DFT results

With LDA on r2SCAN+rVV10 geometries, we obtain for a ferroelectric o-phase (Pca21) Hf0.5Zr0.5O2 (001) layer between two grounded O-terminated IrO2 (100) contacts (8 cation planes thick, ordered alloy, rutile IrO2 strained to fit the film, abrupt single-domain model, polarization counted from cubic fluorite, with 1/2 O removed for each outermost cation at its top interface, polarized away from the top interface) (remark: not checked against measurements; the reference film became distorted at an interface; includes any change in the interface's reconstruction) a reduction energy of the stoichiometric interface (relative to O2 at 0 K, uncorrected) of 3.10 eV per O removed. Calculations on a ferroelectric o-phase (Pca21) Hf0.5Zr0.5O2 (001) layer between two grounded N-terminated TiN (111) contacts (8 cation planes thick, ordered alloy, rock-salt TiN strained to fit the film, abrupt single-domain model, polarization counted from cubic fluorite, with 1 O removed for each outermost cation at its top interface, polarized toward the top interface) with PBEsol with a finer k-mesh on r2SCAN+rVV10 geometries (remark: not checked against measurements; an electrode reconstructed; an electrode reconstructed in the reference capacitor; includes any change in the interface's reconstruction) yield a reduction energy of the stoichiometric interface (relative to O2 at 0 K, uncorrected) of 2.43 eV per O removed.